DFT results

Formula; Space group; Method; ΔHf [eV per atom]
Al2CuRu; Fm-3m; r²SCAN; -0.48
BBaPd4; Pnma; PET-OMat-S (machine-learned potential); -0.48
Li2Se2Sr; P-3m1; MACE-MPA-0 (machine-learned potential); -1.59
SnTe4Zr; P2/m; r2SCAN+D3(BJ); -0.56